Computed values

Calculations on AgAu$_{6}$In$_{3}$(010) [P2$_{1}$/m] (slab thickness = 4.6 Å) with rev-vdW-DF2 yield a density of states within about 0.2 eV of the Fermi level of 0.339 states/eV per atom.
With mTASK, we obtain for the (10-10) surface of TiCu2 [P6/mmm] (14.5 Å film) a density of states within about 0.2 eV of the Fermi level of 0.664 states/eV per atom.
Calculations on Pd$_{2}$Te [I4/mmm] with vdW-DF3-opt2 yield a density of states within about 0.2 eV of the Fermi level of 0.477 states/eV per atom and a mean Fermi velocity of 7.620 10⁵ m/s.
With r2SCAN+SOC, we obtain for CuMoTi$_{6}$ [I4/mmm] a density of states within about 0.2 eV of the Fermi level of 1.148 states/eV per atom.